Computed values

formula; theory; remark; ΔE_elec of reaction [eV]; reaction free energy ΔG(T = 200 °C, pi = 1 bar for each gas) [eV]; reaction free energy ΔG(T = 300 °C, pi = 1 bar for each gas) [eV]; reaction free energy ΔG(T = 400 °C, pi = 1 bar for each gas) [eV]
reaction WCl5(g) + 9/2 SiH4(g) → WSi2(s) + 5/2 SiCl2(g) + 9 H2(g); r2SCAN+rVV10//rev-vdW-DF2; this method missed its lab check, putting depositions too far uphill; -0.38; -4.07; -4.76; -5.47